First-principles data

interstitial hydrogen in amorphous InGaZnO₄ quenched at 270 K/ps, 168-atom sample no. 4; HISS (remark: a learned potential made the glass; the activation energy is too high, to judge by measurements); macroscopic migration barrier, highest saddle on the easiest long-range path minus deepest-site energy, q = +1: 1.56 eV